DFT results

Formula; Case; Functional; Remark; Result
gas-phase reaction GaBr2 → GaBr + Br; -; a collision-limit estimate on r2SCAN-D4//PBE0-D3(BJ); not checked against measurements; "upper limit of log10 k∞ (k∞ in s⁻¹) at 200 °C -3.8; upper limit of log10 k∞ (k∞ in s⁻¹) at 300 °C -0.5; upper limit of log10 k∞ (k∞ in s⁻¹) at 400 °C 1.8"
bare Cu(111); "reaction C4H9S* + H2O → BuSH + OH* at a full inhibitor layer of butanethiol (bound by BuSH → C4H9S* + ½ H2; 6.1 per nm²), 1.48 nm² cell, gas at 10 Pa"; transition-state theory on rev-vdW-DF2//r2SCAN+rVV10; "r2SCAN+rVV10 missed its lab check on layers' densities and losses; a higher saddle may lie on the way"; "log10 of the rate constant of the reverse reaction in s⁻¹ at 250 °C 12.8; log10 of the fraction of impinging molecules that react at 250 °C -13.1"